Calculated properties

Compound & Space group & System & measured & Method & Result \\
\hline
hexagonal SiO$_2$ & P6$_4$22 & under biaxial strain of -2.4% in the (0001) plane & unstrained SiO2 (β-quartz, P6222): a = 5.02, c = 5.48 Å (single crystal, high-temperature phase, stable above 573 C), density 2533 kg/m³, or 2.533 g/cm³ (high-temperature phase) & DFT (r2SCAN) & unit cell dimension a 4.938 angstrom; c 5.695 angstrom; ρ 2.489 g/cm3; mean NN distance 1.603 angstrom; min. O–1NN distance 1.603 angstrom; longest O–neighbour distance in the first coordination sphere 1.603 angstrom \\
tetragonal ordered Hf$_{0.5}$Zr$_{0.5}$O$_2$ & P$\bar{4}$m2 & under biaxial strain of +1.5% in the (001) plane & - & DFT-LDA & unit cell dimension a 3.598 angstrom; c 5.065 angstrom; ρ 8.452 g/cm3; mean NN distance 2.077 angstrom; min. Hf–1NN distance 2.071 angstrom; longest Hf–neighbour distance in the first coordination sphere 2.332 angstrom \\
monoclinic ordered PdSe$_{1.5}$S$_{0.5}$ & Pc & 2 GPa & - & rev-vdW-DF2 & unit cell dimension a 6.148 angstrom; lattice parameter b 6.050 angstrom; c 6.148 angstrom; ρ 6.998 g/cm3; mean NN distance 2.408 angstrom; min. S–1NN distance 2.284 angstrom \\
rhombohedral ordered Ba$_{0.5}$Sr$_{0.5}$F$_2$ & R$\bar{3}$m & - & - & DFT (PBE) & unit cell dimension a 4.297 angstrom; c 20.98 angstrom; ρ 4.469 g/cm3; mean NN distance 2.570 angstrom \\